Relaxed structures from a DFT study of these cases:
- the reaction Sn* + THF(g) → Sn(THF)* at a top Sn atom (originally bonded to 6 F) on SnF4(001)
- the reaction Sn(THF)* + 4 F* → Sn vacancy + SnF4(THF)(g) at a top Sn atom (originally bonded to 6 F) on SnF4(001)
- the reaction Sn* + 4 F* → Sn vacancy + SnF4(g) at a top Sn atom (originally bonded to 6 F) on SnF4(001)
- the reaction Sn* + 4 F* + THF(g) → Sn vacancy + SnF4(THF)(g) at a top Sn atom (originally bonded to 6 F) on SnF4(001)
- the etch reaction SnF4(s) + THF(g) → SnF4(THF)(g) of bulk SnF4 (I4/mmm)
- a top Sn atom (originally bonded to 6 F) carrying 1 THF on SnF4(001)

They can include metastable forms and reference structures, such as a clean host or a free molecule. Learned potentials proposed many of the starting structures, and made any amorphous part.

A slab (C4F120H8OSn30), relaxed in r2SCAN+rVV10 with the first 40 atoms held:
163
Lattice="12.8433 0 0 0.0001 12.8432 0 0 0 30" pbc="T T F"
F 6.421 -0.001 6
F 2.568 1.284 6
F 11.558 2.568 6
F 7.705 3.852 6
F 3.853 5.136 6
F 0 6.421 6
F 8.99 7.705 6
F 5.137 8.99 6
F 1.284 10.274 6
F 10.274 11.558 6
Sn 6.421 -0.001 7.871
F 4.495 0.642 7.851
F 10.916 0.641 7.852
Sn 2.568 1.284 7.872
F 0.641 1.926 7.852
F 7.064 1.926 7.851
Sn 11.558 2.568 7.872
F 3.21 3.21 7.852
F 9.632 3.211 7.852
Sn 7.705 3.852 7.872
F 5.779 4.495 7.852
F 12.201 4.494 7.852
Sn 3.852 5.137 7.872
F 1.926 5.779 7.852
F 8.348 5.779 7.852
Sn -0.001 6.421 7.871
F 4.495 7.063 7.851
F 10.916 7.063 7.852
Sn 8.99 7.705 7.872
F 0.642 8.347 7.852
F 7.063 8.348 7.852
Sn 5.137 8.989 7.872
F 3.21 9.632 7.852
F 9.633 9.632 7.852
Sn 1.284 10.274 7.872
F 5.779 10.916 7.852
F 12.201 10.916 7.852
Sn 10.274 11.558 7.872
F 1.927 12.2 7.852
F 8.348 12.2 7.852
F 0.004 0.002 9.826
F 6.418 0 9.761
F 2.569 1.285 9.761
F 8.994 1.285 9.809
F 5.134 2.564 9.801
F 11.565 2.567 9.762
F 7.708 3.849 9.761
F 1.286 3.851 9.832
F 3.853 5.133 9.761
F 10.277 5.136 9.824
F -0.001 6.42 9.762
F 6.425 6.43 9.814
F 2.559 7.69 9.819
F 8.991 7.705 9.762
F 5.135 8.993 9.761
F 11.563 8.988 9.824
F 1.281 10.278 9.762
F 7.709 10.271 9.803
F 3.846 11.567 9.789
F 10.27 11.56 9.762
Sn -0.001 0 11.716
F 4.482 0.644 11.7
F 10.918 0.646 11.698
Sn 8.993 1.283 11.698
F 0.681 1.914 11.738
F 7.064 1.91 11.697
Sn 5.14 2.568 11.69
F 3.211 3.196 11.725
F 9.65 3.205 11.712
Sn 1.288 3.852 11.721
F 5.786 4.497 11.677
F 12.204 4.492 11.716
Sn 10.278 5.136 11.714
F 1.934 5.779 11.723
F 8.35 5.773 11.712
Sn 6.422 6.419 11.705
F 4.496 7.063 11.716
F 10.919 7.063 11.717
Sn 2.568 7.705 11.71
F 7.057 8.347 11.707
F 0.639 8.352 11.727
Sn 11.556 8.991 11.714
F 3.194 9.63 11.666
F 9.628 9.631 11.699
Sn 7.703 10.273 11.692
F 5.782 10.928 11.686
F 12.192 10.919 11.714
Sn 3.85 11.556 11.677
F 1.93 12.22 11.722
F 8.316 12.21 11.709
F 12.814 0.008 13.603
F 9.003 1.271 13.586
F 5.191 2.638 13.572
F 1.293 3.862 13.607
F 10.285 5.14 13.603
F 6.43 6.402 13.594
F 2.573 7.732 13.599
F 11.525 8.996 13.603
F 7.698 10.274 13.58
F 3.836 11.462 13.556
F 11.636 2.559 13.698
F 7.758 3.8 13.663
F 3.87 5.134 13.702
F 0.015 6.421 13.692
F 8.969 7.698 13.67
F 5.131 9.008 13.671
F 1.22 10.335 13.709
F 10.205 11.573 13.652
F 6.204 0.071 13.75
F 2.826 1.206 13.872
Sn 7.787 3.775 15.548
Sn 10.124 11.609 15.536
Sn 6.133 0.076 15.637
F 10.902 0.643 15.597
Sn 11.712 2.531 15.585
F 9.754 3.24 15.61
F 5.839 4.435 15.583
F 12.282 4.493 15.637
Sn 3.889 5.107 15.589
F 8.369 5.736 15.607
Sn 0.025 6.447 15.58
F 4.498 7.075 15.605
F 10.909 7.07 15.591
Sn 8.963 7.687 15.556
F 7.01 8.27 15.616
F 0.61 8.395 15.582
Sn 5.096 9.024 15.557
F 3.164 9.686 15.593
F 9.523 9.657 15.603
Sn 1.201 10.357 15.596
F 8.179 12.239 15.594
F 7.361 1.788 15.685
F 0.786 1.907 15.666
F 2.994 3.303 15.687
F 1.981 5.872 15.651
F 6.041 10.835 15.664
F 12.051 10.894 15.654
F 1.635 12.316 15.71
Sn 2.823 1.211 15.762
F 4.136 12.387 15.884
F 4.915 1.716 15.955
F 7.743 3.79 17.437
F 8.97 7.718 17.435
F 5.077 9.055 17.442
F 10.048 11.637 17.425
F 11.616 2.507 17.461
F 3.995 5.138 17.464
F 12.828 6.471 17.455
F 1.229 10.259 17.471
F 2.709 1.263 17.637
H 7.709 11.208 17.681
O 6.324 12.774 17.675
H 6.38 2.008 17.945
C 6.975 11.609 18.371
C 6.395 1.122 18.569
H 6.181 10.891 18.555
H 8.531 1.118 18.686
H 5.502 1.075 19.192
C 7.674 0.876 19.318
C 7.605 12.217 19.614
H 8.59 11.786 19.787
H 7.732 1.48 20.223
H 6.98 12.031 20.489

A slab (C4F120H8OSn30), relaxed in r2SCAN+rVV10 with the first 40 atoms held:
163
Lattice="12.8433 0 0 0.0001 12.8432 0 0 0 30" pbc="T T F"
F 6.421 -0.001 6
F 2.568 1.284 6
F 11.558 2.568 6
F 7.705 3.852 6
F 3.853 5.136 6
F 0 6.421 6
F 8.99 7.705 6
F 5.137 8.99 6
F 1.284 10.274 6
F 10.274 11.558 6
Sn 6.421 -0.001 7.871
F 4.495 0.642 7.851
F 10.916 0.641 7.852
Sn 2.568 1.284 7.872
F 0.641 1.926 7.852
F 7.064 1.926 7.851
Sn 11.558 2.568 7.872
F 3.21 3.21 7.852
F 9.632 3.211 7.852
Sn 7.705 3.852 7.872
F 5.779 4.495 7.852
F 12.201 4.494 7.852
Sn 3.852 5.137 7.872
F 1.926 5.779 7.852
F 8.348 5.779 7.852
Sn -0.001 6.421 7.871
F 4.495 7.063 7.851
F 10.916 7.063 7.852
Sn 8.99 7.705 7.872
F 0.642 8.347 7.852
F 7.063 8.348 7.852
Sn 5.137 8.989 7.872
F 3.21 9.632 7.852
F 9.633 9.632 7.852
Sn 1.284 10.274 7.872
F 5.779 10.916 7.852
F 12.201 10.916 7.852
Sn 10.274 11.558 7.872
F 1.927 12.2 7.852
F 8.348 12.2 7.852
F 2.566 1.28 9.761
F 8.999 1.287 9.8
F 5.136 2.587 9.797
F 11.56 2.569 9.762
F 1.278 3.844 9.821
F 7.707 3.856 9.761
F 3.85 5.143 9.761
F 10.28 5.139 9.825
F 6.419 6.427 9.822
F 12.841 6.425 9.761
F 2.567 7.716 9.821
F 8.986 7.705 9.762
F 5.134 8.988 9.761
F 11.562 8.988 9.831
F 1.284 10.273 9.761
F 7.706 10.262 9.804
F 3.843 11.544 9.799
F 10.281 11.555 9.762
F 0.002 12.839 9.822
F 6.424 12.838 9.761
F 4.494 0.648 11.643
Sn 0.003 0 11.712
F 10.919 0.645 11.705
Sn 8.993 1.284 11.69
F 0.652 1.924 11.712
F 7.07 1.934 11.676
Sn 5.137 2.567 11.687
F 3.213 3.213 11.716
F 9.638 3.207 11.707
Sn 1.283 3.854 11.711
F 5.765 4.495 11.707
F 12.199 4.502 11.727
Sn 10.272 5.138 11.715
F 1.914 5.777 11.685
F 8.345 5.779 11.702
Sn 6.418 6.421 11.711
F 4.5 7.082 11.723
F 10.908 7.065 11.726
Sn 2.565 7.705 11.71
F 0.644 8.368 11.735
F 7.031 8.358 11.739
Sn 11.557 8.99 11.721
F 3.206 9.635 11.729
F 9.628 9.626 11.699
Sn 7.707 10.274 11.693
F 5.773 10.885 11.691
F 12.236 10.907 11.733
Sn 3.855 11.559 11.688
F 1.922 12.177 11.724
F 8.37 12.196 11.677
F 0.001 0.014 13.599
F 8.983 1.283 13.582
F 5.156 2.524 13.578
F 7.678 3.823 13.648
F 1.283 3.858 13.6
F 10.234 5.124 13.604
F 6.426 6.391 13.598
F 2.536 7.611 13.589
F 11.525 9.014 13.607
F 7.718 10.306 13.581
F 3.929 11.666 13.567
F 6.473 12.829 13.554
F 2.588 1.259 13.67
F 11.584 2.568 13.676
F 3.846 5.142 13.697
F 12.782 6.471 13.719
F 8.922 7.714 13.688
F 10.327 11.562 13.659
F 4.892 9.063 13.854
F 1.541 10.199 13.89
Sn 6.499 12.756 15.436
Sn 7.681 3.839 15.532
Sn 10.442 11.518 15.542
F 4.587 0.589 15.583
F 10.992 0.64 15.596
Sn 2.591 1.243 15.556
F 7.061 1.857 15.608
Sn 11.583 2.596 15.562
F 3.222 3.184 15.559
F 9.614 3.191 15.561
F 5.73 4.369 15.623
F 12.161 4.536 15.591
Sn 3.809 5.157 15.584
F 1.874 5.813 15.613
F 8.254 5.779 15.635
Sn 12.761 6.508 15.608
F 10.773 7.039 15.642
Sn 8.833 7.756 15.575
F 6.919 8.39 15.594
F 9.609 9.657 15.594
F 8.452 12.261 15.581
F 0.698 2.02 15.667
F 4.755 6.935 15.704
F 0.348 8.466 15.709
Sn 4.855 9.032 15.744
F 6.091 10.836 15.668
F 12.332 10.901 15.653
F 1.693 12.305 15.681
Sn 1.571 10.184 15.781
F 3.612 10.713 15.93
F 2.841 8.516 15.972
F 2.785 1.272 17.434
F 11.509 2.584 17.438
F 7.705 3.75 17.416
F 10.262 11.569 17.421
F 3.776 5.048 17.46
F 12.775 6.398 17.481
F 8.839 7.794 17.454
O 6.496 12.793 17.49
F 5.164 9.044 17.603
F 1.339 10.314 17.637
H 7.972 11.361 17.89
H 5.033 1.368 17.969
C 6.009 1.077 18.35
H 6.736 1.881 18.251
H 6.29 10.884 18.315
C 7.034 11.677 18.339
C 5.988 0.457 19.725
C 7.174 12.333 19.688
H 8.12 0.03 19.755
H 5.053 12.761 19.888
H 6.09 1.222 20.494
H 7.138 11.589 20.483

A molecule (C4F4H8OSn), relaxed in r2SCAN+rVV10:
18
C4F4H8OSn
Sn 0.494 -1.375 -2.014
F 1.604 0.038 -2.65
F -1.388 -1.455 -2.304
F 1.131 -2.24 -0.432
F 0.993 -2.688 -3.296
O -0.123 0.178 -0.598
C -1.26 -0.102 0.289
C -1.05 0.84 1.453
C 0.472 0.839 1.594
C 0.937 0.874 0.153
H -1.201 -1.149 0.594
H -2.159 0.065 -0.297
H -1.414 1.839 1.206
H -1.563 0.495 2.349
H 0.852 1.687 2.161
H 0.807 -0.081 2.076
H 0.992 1.882 -0.259
H 1.875 0.353 -0.026
